First-principles data

A Zn atom (bonded to 4 O; 2.67 Å from the defect) at interstitial H (charge +1; as a hydroxyl; nearest metals Zn at 2.3 Å, Zn at 2.6 Å, Zn at 2.6 Å, Zn at 2.7 Å and Ga at 2.8 Å) in a-InGaZnO4 was studied in r²SCAN (remark: not checked against measurements; a learned potential made the glass; without the cell's charged background, about 0.2 eV higher per unit of positive charge; with the core hole its sign may differ), where its initial-state ΔBE(Zn 1s) vs. the Zn mean in the defect-free film equals -0.42 eV and its initial-state zinc 1s core-electron binding energy minus that of the same atom without the defect equals -0.06 eV.